Computed values

Compound	Space group	System	Theory	Remark	Result
amorphous In-Ga-Zn-O (In:Ga:Zn = 2:1:1)	-	O atom (bonded to 3 In and 1 Zn; 3.06 Å from the defect) at an O vacancy (charge +2; the missing O was bonded to 2 In and 2 Ga; nearest metals In at 2.2 Å, In at 2.5 Å, Ga at 2.5 Å, Ga at 2.6 Å and In at 3.0 Å)	r²SCAN	such values missed their lab check; a learned potential made the glass; includes a lasting rearrangement of the glass	¹⁷O C_Q 2.62 MHz; electric-field-gradient (EFG) asymmetry η 0.44
osmium	P6_3/mmc, #194	(0001) I3 (T2) stacking fault	PBEsol on r²SCAN geometries	not checked against measurements	planar fault energy 954 mJ/m²
Si in place of Hf at the 180° domain wall on (010) in polar orthorhombic (Pca21) Hf0.5Zr0.5O2	-	with the tetragonal pattern kept and the polar layers in register, cations ordered in planes that alternate along c, at -2% biaxial strain across the polar axis, charge 0, defect at (0, 0, 0) of the non-polar parent's cell, one defect per 53 Å² of wall, wall moving with oxygen staying in its cation tetrahedron	r²SCAN on r²SCAN+rVV10 geometries	not checked against measurements; the wall slides freely from some places; corrected for a drift in the clean cell's energy	energy barrier for the domain wall to step through the defect in the easier direction 0.088 eV; harder-direction activation barrier for a domain-wall step across the defect 0.550 eV; overall energy barrier for the domain wall to pass the defect, easier direction 0.923 eV; maximum cumulative energy rise as the domain wall passes the defect, harder direction 0.924 eV
amorphous In-Ga-Zn-O (In:Ga:Zn = 5:1:6)	-	In atom (bonded to 5 O at 2.04 to 2.27 Å), non-defective cell, melt-quench realization 1	r²SCAN with semicore states	such values missed their lab check, which had only other elements; a learned potential made the glass	¹¹⁵In C_Q -122 MHz
β-Si3N4(0001) surface with 6.0 NH2 and 6.0 NH groups per nm²	-	C atom (in C9H24HfN3; bonded to 3 H and N; C-N 1.46 Å; one of 2 alike) of the adsorbed product of the step N-H* + Hf(NEtMe)4 → N-Hf(NEtMe)3* + HNEtMe, adsorbate coverage of 0.67 per nm²	r²SCAN+rVV10	the product may have lower forms	C-H bond length (min) 1.09 angstrom; largest bond length d(C–H) 1.10 angstrom; z coordinate relative to the highest non-hydrogen atom of the slab without adsorbate 3.1 angstrom
amorphous In2O3	-	H atom (neighbours In at 1.89 Å (which has 4 O), In at 1.91 Å (5 O); nearest O at 2.80 and 2.92 Å) at an O vacancy holding one H (charge +1; as H on metal; the missing O was bonded to 3 In; nearest metals In at 1.9 Å, In at 2.0 Å, In at 2.9 Å, In at 3.6 Å and In at 3.7 Å)	r²SCAN	such values missed their lab check, which had only other elements; a learned potential made the glass	C_Q (e²qQ/h) of ²H 0.065 MHz; electric-field-gradient (EFG) asymmetry η 0.15
adsorbate-free W(110)	-	C atom (in C5MoO5; bonded to O and Mo, and to 3 W of the surface; one of 2 alike) of reacted Mo(CO)6 (split into C5MoO5 (on W) and CO (on W)), adsorbate coverage of 0.88 per nm²	r²SCAN on r²SCAN+rVV10 geometries	other products may be lower	C Bader charge (ground state) -0.19 e; net Bader charge of the core-ionized carbon atom, core-hole charge included -0.74 e; Bader electron gain ΔN of the adsorbate in response to core ionization (overestimates the transferred charge) 1.11
elemental cadmium	P6_3/mmc, #194	(10-12) coherent twin boundary, translated along the interface relative to the ideal geometry	LDA on r²SCAN geometries	not checked against measurements	planar fault energy 63.5 mJ/m²